Computed values

- Li3LaAs2 [P-3m1]: HSE06 calculated energy gap 0.85 eV
- α-silver gallium oxide, germanium-on-silver substitution, substituted fraction x = 1/7: PBEsol (remark: doubtful) total magnetization of the cell 0.480 μ_B, largest local spin magnetic moment μ_spin 0.070 μ_B
- Sc6ZrSe8 [I4/mmm, tetragonal], tellurium-on-selenium substitution (6-fold site), substituted fraction x = 1/16: LDA N(E) within ~0.4 eV of E_F 0.522 states/eV per atom
- Ba2CuO3 [Immm], Co substituting for Cu, 1 in 5: PBEsol substitutional energy -0.41 eV